Within DFT (PBEsol), PoAlGaSe4 (space group I-4) is found to have an average volume per atom of 25.8 Å3/atom. Within OFR2, indium gallium aluminum antimonide (InGa₂AlSb₄) (space group C2/m, no. 12) is found to have an electronic DOS in a window of about ±0.2 eV centered on the Fermi energy of 0.507 states/eV per atom. intermetallic Ti₆Cd₂Cu (space group Fmmm, no. 69) (uniaxial strain ε = +0.75% along [010]) was studied in r2SCAN meta-GGA, where its unit-cell parameter a equals 3.956 angstrom, its b equals 12.04 angstrom, its c lattice constant equals 12.98 angstrom, its ρ equals 6.185 g/cc, its mean nearest-neighbour distance equals 2.777 angstrom and its smallest first-neighbour distance of copper equals 2.750 angstrom. YSi2 (space group P6/mmm) (+1.6% uniaxial strain along [0001]) was studied in optB88-vdW (remark: doubtful), where its ΔE vs. the undeformed cell equals 1.712 meV atom⁻¹.